Calculated properties

crystal & space group & case & method & remark & result \\
\hline
In2Ag2Ba & Cmme & cesium on the barium site (Cs_Ba), 1 in 6 & PBEsol & - & DOS within ~0.4 eV of EF 0.587 states/eV per atom \\
Hf4ScN5 & R-3m & neutral nitrogen monovacancy (V_N) (site 3 of 3), 30-atom cell, from the pure elements & r²SCAN+D3(BJ)-ATM+SOC & doubtful: it includes the strain energy of another functional's geometry & formation energy E_f 4.32 eV \\
PdCa4N2 & Cmcm & - & PET-OMAD-S (machine-learned potential) & - & enthalpy of formation -0.76 eV atom⁻¹ \\
VTi7C4 & R3m & neutral titanium monovacancy (v_Ti) (site 1 of 3), 24-atom cell & r2SCAN & - & average outward movement of the atoms coordinating the defect site 0.062 Å; maximum host-atom displacement 0.097 Å \\
BaTiO3 & P21/m & (001) surface, 6.3 Å film & vdW-DF2 & doubtful: it includes the strain energy of another functional's geometry & γ_surf 0.43 J m⁻² \\
Ti11Sb5 & C2 & - & GAM & - & DOS within ~0.4 eV of EF 1.049 states/eV per atom \\
Al2Y4O & I4/mmm & (100)-oriented surface, 4.5 Å film & r2SCAN & - & γ_surf 1.11 J m⁻² \\
W7Mo5 & C2/m & (100) surface, 20.0 Å film & HSE12s & doubtful: it includes the strain energy of another functional's geometry & γ_surf 3.61 J m⁻² \\